When electrons in Mg2WO5 [Cmcm] is calculated with HSE06 + SOC, the Seebeck coefficient at 300 K (doping 1e+18 per cm³) is -547 μV/K, the Seebeck coefficient at 300 K (doping 1e+19 per cm³) is -350 μV/K, the Seebeck coefficient at 300 K (doping 1e+20 per cm³) is -167 μV/K and the Seebeck coefficient at 300 K (doping 1e+21 per cm³) is -48 μV/K.

We ran r2SCAN + SOC on electrons in tin disulfide [R-3m] and found that its Seebeck coefficient at 300 K (doping 1e+18 per cm³) is -546 μV/K, its Seebeck coefficient at 300 K (doping 1e+19 per cm³) is -349 μV/K, its Seebeck coefficient at 300 K (doping 1e+20 per cm³) is -165 μV/K and its Seebeck coefficient at 300 K (doping 1e+21 per cm³) is -49 μV/K.